DFT results

With transition-state theory on r²SCAN+rVV10, we obtain for the reaction [C6H5S]* + HfCp(NMe2)3 → NMe2* + [C6H5S]Hf(C5H5)(NMe2)2 (HfCp(NMe2)3 = (cyclopentadienyl)tris(dimethylamido)hafnium) at a full inhibitor layer of benzenethiol (bound by PhSH + NH2* → C6H5S* + NH3; 3.4 per nm²) on amorphous Si3N4 with 4.3 NH2 and 4.3 NH per nm² (1.16 nm² cell, gas at 10 Pa) (remark: not checked against measurements; from a constrained structure, not a true saddle; its edge-sharing tetrahedra may be unusually reactive; one patch of a glass that a learned potential made; the slab has a lower form; with estimated vibrations) a kB T² d ln k/dT for the reaction from the adsorbed state at 250 °C of 5.67 eV, a lg(A/s⁻¹) for the forward reaction of the adsorbed reactant, T = 250 °C of 11.0, a decadic logarithm of the rate coefficient in s⁻¹ for reaction out of the adsorbed state at 250 °C of -43.6 and a log10 of the reactive sticking coefficient at 250 °C of -56.7. Calculations on an O atom (bonded to 2 In, 1 Ga and 1 Zn; 3.57 Å from the defect) at an O vacancy holding one H (charge -1; as H on metal; the missing O was bonded to 3 In and 1 Ga; nearest metals Zn at 1.4 Å, In at 1.8 Å, In at 2.3 Å, Ga at 3.0 Å and Ga at 3.5 Å) in InGaZnO4 in a low-density amorphous state at 5.53 g/cm³ with LAK on r²SCAN geometries (remark: such values missed their lab check; a learned potential made the glass; metals trap two of the electrons, and in HSE06 such forms are almost never as stable as charge +1; includes a lasting rearrangement of the glass) yield a ¹⁷O QCC (C_Q) of -1.66 MHz. With GGA-PBEsol, we obtain for anatase TiO2:Lu,Ta (1 Lu and 1 Ta at Ti sites, 8-formula-unit cell) (lowest arrangement found, stress-free) (remark: the same calculation in r2SCAN+rVV10 missed its lab check; these methods wrongly put other TiO2 phases below rutile) a relative energy (rutile = 0) of -56.2 meV per formula unit. Calculations on ZnO (P63mc) with Sb on 1.39% of the Zn sites (5.9×10²⁰ cm⁻³) (periodic array of neutral dopants, at the undoped r2SCAN lattice, site symmetry 3m, no spin-orbit coupling) with TASK on r²SCAN geometries (remark: not checked against measurements; another form is close in energy, and other methods may prefer it) yield a band velocity at the Fermi surface normalized to the undoped band's (corrected for the dopant array's band folding) of 0.92, a retained spectral weight (unfolded band, Fermi surface) of 87 %, a projection of the band onto Sb atoms at the Fermi surface of 3.0 % and a replaced-atom character of the undoped band at the Fermi surface of 0.7 %. With r²SCAN, we obtain for monoclinic P21/c Hf0.75Zr0.25O2 with 6.25% cation-site La doping and 1.56% of O sites vacant for charge compensation (stress-free, one quasi-random Hf23Zr7La2O63 cell) (remark: not checked against measurements) a min(apc, bpc, cpc) of 5.146 Å, an intermediate pseudocubic lattice parameter of 5.236 Å and a longest edge of the pseudocubic cell of 5.317 Å. Calculations on the reaction AlCl* + F* + SiCl4(g) → AlCl2* + SiFCl3(g) at the added Al atom (originally bonded to 5 F) on AlF3/α-AlF3(01-12) with one AlF3 unit added (1.92 nm² cell) with RPBE//r²SCAN+rVV10 (remark: not checked against measurements; a state may be metastable) yield a reaction energy of the ligand uptake step of 0.07 eV. With LDA, we obtain for La-doped wurtzite ZnO with La on 12.5% of cation sites and charge-compensating vacancies on 6.25% of cation sites (stress-free, one quasi-random Zn39La6O48 cell) (remark: not checked against measurements; the cell is held, and may deform if free) an ε11^S (static, ⊥ c) of 13.64 and an ε33^S (static) of 12.80. Calculations on SiH3Cl/CoSi2(111) (Si-terminated, Si precoverage 16.1 nm⁻²) (1.12 nm² cell) with rev-vdW-DF2 yield a net Bader charge of the adsorbate of -0.03 e, a work function change upon adsorption, ΔΦ of -0.15 eV and a highest unscaled harmonic adsorbate frequency ω_max of 2191 1/cm. With ωB97M-V//ωB97X-D3(BJ), we obtain for bond cleavage in gaseous SO2F2⁻ yielding SOF2⁻ and a neutral O atom (remark: not checked against measurements) an energy change on dissociation at 0 K of 4.22 eV. Calculations on the reaction H2* + I* → HI* + H* on Al/Sc-terminated Al3Sc(111) with harmonic transition-state theory on r²SCAN+rVV10//rev-vdW-DF2 (remark: the same calculation in rev-vdW-DF2 missed its lab check on barriers; a lower path, on which other bonds change too, may exist) yield a log10 of the forward rate constant in site⁻¹ s⁻¹ at 200 °C and unit coverages of -3.4, a log10 of the forward rate constant in site⁻¹ s⁻¹ at 300 °C and unit coverages of -0.7, a log10 of the forward rate constant in site⁻¹ s⁻¹ at 400 °C and unit coverages of 1.3 and a log10 kb (s⁻¹ per site, unit coverages) at 300 °C of 10.2. Calculations on the reaction HI* + O* → OH* + I* on Al-terminated Al3Ta(110) with RPBE//rev-vdW-DF2 (remark: not checked against measurements) yield a ΔE of reaction with adsorbates at infinite separation of -1.48 eV. Calculations on interstitial C at the Σ3 (111)[1-10] symmetric tilt grain boundary in bcc Mo (one C atom per 0.17 nm² of boundary, pulled along its normal at 0 K with the lateral lattice held, 30-site bicrystal 4.5 Å across at its narrowest with boundaries 14 Å apart) with r²SCAN (remark: not checked against measurements; a rearranged structure's, as it gave way in part first, so it may depend much on the loading steps; usually a few % past an instability) yield a theoretical tensile strength (peak normal stress) of 38.6 GPa. With r²SCAN, we obtain for a single H atom inserted into amorphous Ti60Ni40 (mean over cells, at the highest saddle of the easiest endless path) (remark: a learned potential made the glass) a distance from H to the nearest host atom of 1.61 Å and a coordination number of H of 4.3. Calculations on an H atom (of a hydroxyl; nearest O at 0.963 and 2.15 Å; its O has Ga at 1.90 Å (which has 5 O), Ga at 2.00 Å (6 O)) at interstitial H (charge -1; as a hydroxyl; nearest metals Ga at 2.4 Å, Ga at 2.4 Å, Ga at 2.5 Å, In at 2.7 Å and In at 2.9 Å) in amorphous multicomponent oxide with In, Ga and Zn cations in a mole ratio of 1:4:1 with HSE06 on r²SCAN geometries (remark: such values missed their lab check, which had only other elements; a learned potential made the glass; metals trap two of the electrons, and in HSE06 such forms are almost never as stable as charge +1; includes a lasting rearrangement of the glass) yield a nuclear quadrupole coupling constant C_Q of ²H of 0.298 MHz and a ηQ of 0.06. With r²SCAN-D4//ωB97X-D3(BJ), we obtain for the gas-phase dissociation EtNH2 → CH3CHNH2 + H (parent molecule: ethylamine) (remark: not checked against measurements) a 0 K bond dissociation energy of 3.63 eV. With HSE06-D3(BJ)//r²SCAN+rVV10, we obtain for the reaction Zn* + 2 F* + 2 SiH4(g) → Zn vacancy + ZnH2(g) + 2 SiH3F(g) at a top Zn atom (originally bonded to 5 F) on ZnF2(110) facet (1.65 nm² cell) (remark: r2SCAN+rVV10 missed its lab check on which materials etch) an overall energy of reaction per atom etched of 2.38 eV. Calculations on the gas-phase reaction SbMe2(OH) → SbMe2 + OH with a collision-limit estimate on CCSD(T)//PBE0-D3(BJ) (remark: not checked against measurements) yield an upper limit of log10 k∞ (k∞ in s⁻¹) at 200 °C of -20.5, an upper limit of log10 k∞ (k∞ in s⁻¹) at 300 °C of -13.9 and an upper limit of log10 k∞ (k∞ in s⁻¹) at 400 °C of -9.2. Calculations on Ta-adsorbed fcc Al(111), 1 Ta atom per simulation cell (111 Å² surface cell) with r²SCAN yield a mean Al-Ta nearest-neighbour distance for bonds between added atoms and the substrate of 2.79 Å. Calculations on an H atom (neighbours Zn at 1.68 Å (which has 3 O); nearest O at 2.55 and 2.87 Å) with the most spin in its sphere at interstitial H (charge 0; as H on metal; nearest metals Zn at 1.7 Å, Zn at 2.8 Å, Ga at 3.2 Å, Ga at 3.3 Å and Ga at 3.4 Å) in Ga-Zn-O in the amorphous phase (Ga:Zn at. ratio 2:1) with r²SCAN (remark: a learned potential made the glass; this form is never the stable one in HSE06) yield a s-channel spin population in the atom's projector augmented-wave sphere of 0.253 electrons. Calculations on N in place of one Ta atom 3.7 Å below the N-terminated ε-TaN(10-11) surface (N relaxes off the site) with rev-vdW-DF2 (remark: metastable, as a structure with a displaced host atom lies over 1 eV lower) yield a vertical offset of N above the highest atoms of the clean substrate of -2.46 Å, an off-site displacement of N of 1.90 Å, a N–N separation to the closest nitrogen atom of 1.47 Å, a N Bader charge of -0.90 e and a max. host atom displacement of 0.40 Å. Calculations on gaseous WO(OMe)2 (name: dimethoxooxotungsten) with ωB97M-V//ωB97X-D3(BJ) yield a ground-state 2S + 1 value of 1. With LAK on r²SCAN geometries, we obtain for a Ga atom (neighbours O at 1.82, 1.86, 1.89 and 2.00 Å; nearest metal Ga at 2.84 Å; 1.82 Å from the defect) at an O vacancy (charge +1; the missing O was bonded to 2 Ga and 1 Zn; nearest metals Ga at 1.7 Å, Ga at 1.8 Å, Zn at 2.0 Å, Ga at 2.7 Å and Zn at 3.4 Å) in amorphous multicomponent oxide with In, Ga and Zn cations in a mole ratio of 1:3:2 (remark: a learned potential made the glass; this form is never the stable one in HSE06) a s-channel spin population in the atom's projector augmented-wave sphere of 0.002 electrons, an α minus β p-electron population in the atom's PAW sphere of 0.008 electrons and a l = 2 spin population in the atom's PAW augmentation sphere of 0.007 electrons. Calculations on substitutional W on the Ga site in zinc-blende GaP (space group F-43m) (in its lowest form at each charge) with r²SCAN (remark: not checked against measurements) yield an Ω_rel at q = 0 of 2.5 Å3, a biaxial strain coefficient of the defect formation energy ((001) plane, tensile positive), lowest value over all orientations, charge state 0 of -25 meV/%, a largest (most positive or least negative) strain derivative of the formation energy among defect orientations, (001) biaxial tension, q = 0 of 4 meV/%, a strain derivative of the defect formation energy for uniaxial stress along [110] (tensile strain positive), charge state 0, minimum over defect orientations of -12 meV/% and a maximum ∂E_form/∂ε over orientations, uniaxial tension along [110] with lateral relaxation, charge state 0 of 2 meV/%. With r²SCAN on HSE06 geometries, we obtain for the As-vacancy pair (As_{C}–V_{C}) in cubic diamond (C) (charge 0, spin 1/2, about C2h symmetry) a net unpaired spin on all arsenic atoms combined of -0.01 electrons and a net unpaired spin on all carbon atoms combined of 1.01 electrons.